Computed values

Within r2SCAN, Zn8Pt2Ni [Immm] is found to have a bandwidth of hyperbolic dispersion of 0.00 eV and a mean imaginary part of the interband dielectric function from 800 to 2500 nm of 39.
Within r2SCAN, V3FeCo4 [Amm2] is found to have a plasma frequency ωp of 2.77 eV, a Fermi-surface rms average of vF of 2.44 ×10⁵ m/s, a product of resistivity and mean free path of 17.4 ×10⁻¹⁶ Ω m², a minimum plasma frequency of 2.52 eV, a maximum plasma energy ħω_p of 2.91 eV and a ρ0λ along the best axis of 16.6 ×10⁻¹⁶ Ω m².
PtInTe [Pca21] was studied in r2SCAN, where its Pt 5d partial density of states at the Fermi level per eV per Pt atom equals 0.32, its In 5s partial density of states at the Fermi level per eV per In atom equals 0.079, its In 5p partial density of states at the Fermi level per eV per In atom equals 0.39, its Te 5s partial density of states at the Fermi level per eV per Te atom equals 0.026 and its Te 5p partial density of states at the Fermi level per eV per Te atom equals 0.81.
chromous chloride [Pnnm] was studied in r²SCAN+U shifted to the HSE06 gap, where its static refractive index n(0) equals 1.82, its high-frequency dielectric constant equals 3.32, its RI at 589 nm equals 1.86, its Δn (long-wavelength limit) equals 0.098, its birefringence (λ = 589 nm) equals 0.107 and its Abbe number Vd equals 26.
Within r²SCAN+rVV10, ordered BiSb0.5As0.5 [R3m] is found to have a bandgap calculated with spin–orbit coupling (SOC) of 0.00 eV.
Within r²SCAN+rVV10, La5YP6 [C2/m] is found to have an elastic stiffness C46 of 17.9 GPa.
Ca5B3N6 [Im-3m] was studied in r2SCAN, where its average volume per atom equals 14.1 Å^3/atom.
Cs3MnBr7 [P4/mbm] was studied in r²SCAN+U+rVV10 shifted to the HSE06 gap, where its static refractive index n(0) equals 2.21, its high-frequency dielectric constant equals 4.87, its RI at 589 nm equals 1.82, its Δn (long-wavelength limit) equals 0.044, its birefringence (λ = 589 nm) equals 0.699 and its optical absorption edge at 1 μm⁻¹ (direct transitions only) equals 1.22 eV.
Within r²SCAN+U, CrSbPoO6 [P-31c] is found to have an ab-plane effective electron mass of 0.72 m0 and an electron mass parallel to the c-axis of 0.57 m0.
Sr3Ag2Au4 [C2/m] was studied in r2SCAN, where its bandwidth of hyperbolic dispersion equals 0.00 eV and its mean imaginary part of the interband dielectric function from 800 to 2500 nm equals 17.
NbNiZn [P-62m] was studied in r2SCAN, where its Nb 4d partial density of states at the Fermi level per eV per Nb atom equals 0.69, its Ni 3d partial density of states at the Fermi level per eV per Ni atom equals 0.55 and its Zn 3d partial density of states at the Fermi level per eV per Zn atom equals 0.012.
Within r²SCAN with spin–orbit coupling, Co3Mo4 [P6/mmm] is found to have an orbital magnetic moment of cobalt with spins along c of 0.056 μ_B and an orbital moment μL of Co for spins parallel to the a axis of 0.089 μ_B.
EuLiBS3 [Pnma] was studied in r2SCAN, where its m(Eu) equals 6.81 μ_B.
K4P2S6 [P21/c] was studied in r²SCAN+rVV10, where its band-gap shift per unit pressure equals 64.0 meV/GPa, its computed volume deformation potential of the band gap aV equals -1.11 eV, its computed direct-gap volume deformation potential aV equals -1.14 eV and its bulk modulus B equals 17.3 GPa.
U3Ba2S8 [C2/m] was studied in r²SCAN+rVV10, where its magnetic moment per atom equals 0.46 μB per atom.
Zn2Co3 [R-3m] was studied in r2SCAN, where its mean Co Bader volume equals 11.7 Å3 and its mean Zn Bader volume equals 11.8 Å3.